Computed values

crystal & space group & case & functional & remark & result \\
\hline
a-InGaZnO$_{4}$ (low density, 4.75 g/cc) & - & O atom (bonded to 1 In, 1 Ga and 1 Zn at 1.80 to 2.08 Å), defect-free quenched configuration #4 & DFT (r2SCAN) & such values missed their lab check; a learned potential made the glass & quadrupole coupling C_Q of ¹⁷O 4.89 MHz; field-gradient asymmetry η 0.19 \\
isolated system of one neutral silver atom and one neutral mercury atom & - & screened-to-unscreened ratio of the internuclear potential, for the lowest state found & scalar-relativistic r²SCAN & not checked against measurements & screening function (0.4 Å apart) 0.0615; screening function (0.45 Å apart) 0.0482; screening function (0.5 Å apart) 0.0385; screening function (0.6 Å apart) 0.0257; screening function (0.7 Å apart) 0.0173; screening function (0.8 Å apart) 0.0117 \\
adsorbed Mo(NH$_{2}$)(HF)F$_{5}$ on β-phase Mo$_{2}$N(001) with a mixed Mo–N termination & - & - & rev-vdW-DF2 & this method missed its lab check; some starts fell apart, so it may be short-lived & formation energy (against Mo(s), HF(g), NH3(g) and H2(g)) -5.68 eV \\
LuRhSn & P-62m & structure optimized with r2SCAN & r²SCAN + SOC & - & product ρλ of resistivity and mean free path (constant mean free path, along a) 21.9 ×10⁻¹⁶ Ω m²; product ρλ of resistivity and mean free path (constant mean free path, along c) 13.4 ×10⁻¹⁶ Ω m²; product ρλ of resistivity and mean free path (constant mean free path, from the conductivity's mean over directions) 18.1 ×10⁻¹⁶ Ω m² \\
H-terminated Si(110) (one H per surface Si atom) & - & etch step (*Si)(*SiH)2Si(OH) + H2O(g) → (*SiH)2Si(OH)2 + *SiH (H2O breaking the Si-Si back bond), simulation box with 1.25 nm² in-plane area & transition-state theory on HSE06-D3(BJ)//r²SCAN+rVV10 with a ωB97M-V cluster correction & r2SCAN+rVV10 missed its lab check on barriers & log10 of the rate of crossing the barrier in s⁻¹ (from the gas at 1 Torr, per free site, 25 °C) -17.2; log10 of the rate of crossing the barrier in s⁻¹ (from the gas at 1 Torr, per free site, 250 °C) -8.7; log10 of the rate of crossing the barrier in s⁻¹ (from the gas at 1 Torr, per free site, 600 °C) -4.1; log10 of the rate constant of crossing the barrier in s⁻¹ (from the adsorbed state, 25 °C) -12.4; log10 of the rate constant of crossing the barrier in s⁻¹ (from the adsorbed state, 250 °C) -1.9; log10 of the rate constant of crossing the barrier in s⁻¹ (from the adsorbed state, 600 °C) 3.6 \\
biaxially strained (−1.5%) clean Si(001)-(2×1) & - & neutral Sb atom on Si's site, slab model with a 2.29 nm² lateral cell & r²SCAN+rVV10 & this method missed its lab check; may include the trapping of the dopant's carrier & segregation energy from the ninth atomic layer to the sixth atomic layer (negative if favourable) -0.13 eV \\
the reaction MoO2* → MoO* + O* on Mo(111) & - & - & r²SCAN+rVV10//rev-vdW-DF2 & this method puts whole depositions too far uphill & reaction energy (each species adsorbed separately) 0.54 eV \\
Ti(CH$_{3}$)Cl$_{2}$* on γ-TiAl(110) with Al termination & - & - & rev-vdW-DF2 & this method missed its lab check & formation energy (against Ti(s), CH4(g), HCl(g) and H2(g)) -3.48 eV \\
inward migration of atomic nitrogen at the (111) surface of rhodium & - & 5.3 nitrogen adatoms per square nanometer (3 per cell), all left on the surface but the most weakly bound, which moves from its best surface site to its best buried site no deeper than 2.15 Å & BEEF-vdW + harmonic transition-state theory on rescaled rev-vdW-DF2 geometries and vibrations & not checked against measurements & log10 of the rate constant in s⁻¹ (200 °C) -6.4; log10 of the rate constant in s⁻¹ (300 °C) -3.0; log10 of the rate constant in s⁻¹ (400 °C) -0.6 \\
wurtzite AlN alloyed with B at 16.7% of the cation sites & - & (0001)-oriented film at +2% epitaxial strain, biaxial, one Al$_{40}$B$_{8}$N$_{48}$ special quasirandom structure, uniform switching through the hexagonal layered (h-BN-type) phase & DFT (r2SCAN) & the same calculation in r2SCAN+rVV10 missed its lab check; real films switch at far lower fields & intrinsic coercive field from the path's steepest slope (forward) 32.1 MV/cm; intrinsic coercive field from the path's steepest slope (backward) 31.9 MV/cm \\
BN & F-43m & Lomer edge dislocation, slip vector 1/2⟨110⟩ on (001), dislocation line ∥ ⟨110⟩, minimum-energy core of those found, 11 Å between the two cores of the dipole & DFT (r2SCAN) & not checked against measurements; the crystal between the cell's cores is strongly sheared & smallest bond angle (at the N core) 96 degrees; largest bond angle (at the N core) 127 degrees; lowest change in an atom's Voronoi volume from the bulk (at the N core) -14.0 %; highest change in an atom's Voronoi volume from the bulk (at the N core) 24.0 % \\
4H-CSi & - & silicon-site germanium (Ge$_{\mathrm{Si}}$), 4H, Si h-site, charge state 0, defect density 1e20 cm-3, isotropic average & PBEsol (partly with r²SCAN force constants) + T-matrix and Boltzmann transport & the same calculation in r2SCAN missed its lab check & lattice thermal conductivity at 200 K 367 W/(m K); lattice thermal conductivity at 400 K 153 W/(m K); lattice thermal conductivity at 600 K 102 W/(m K) \\
the aqueous cleavage of the Si-O bond of Si(OSiH3)2(CH3)-OSiH3 (a cluster model of a low-k organosilicate) by F⁻ & - & 3 further explicit waters, etchant at 1 mol/L, associative path & DLPNO-CCSD(T)/CBS//B3LYP-D4 plus ωB97M-V/SMD solvation & this method missed its lab check & Gibbs energy of the reactant complex relative to the separated reactants (25 °C) 48.8 kJ/mol; Gibbs energy of the first transition state relative to the separated reactants (Si-F forms, 25 °C) 64.1 kJ/mol; Gibbs energy of the intermediate relative to the separated reactants (adduct, 25 °C) 52.3 kJ/mol; Gibbs energy of the second transition state relative to the separated reactants (Si-O breaks, 25 °C) 87.4 kJ/mol; Gibbs energy of the product complex relative to the separated reactants (25 °C) 64.9 kJ/mol \\
monoclinic HfO$_{2}$ & - & cobalt at an interstitial site (Co$_{\mathrm{i}}$), charge +1, spin 1, about Ci symmetry, nucleus: Hf with 7 O at 2.08 to 2.26 Å and 1 Co at 2.48 Å, 2.48 Å from the atom with the most spin, mean of 2 alike & r²SCAN on HSE06 geometries & hardly checked against measurements for such a metal; the isotropic part lacks core polarization & isotropic ¹⁷⁷Hf hyperfine coupling a -5.01 MHz; axial ¹⁷⁷Hf hyperfine coupling b (A∥ = a + 2b) -0.32 MHz \\
the reaction cyclo[CH(SiI)CHCHCHCH]* → cyclo[CH(Si)CHCHCHCH]* + I* on Si-terminated MnP-type RhSi(011) (axes b < a < c) & - & - & rev-vdW-DF2 & not checked against measurements & reaction energy (each species adsorbed separately) 0.35 eV \\
gaseous CrF3 & - & - & ωB97M(2)//PBE0-D3(BJ) & - & energy of the broken-symmetry doublet relative to the quartet 80.4 kJ/mol \\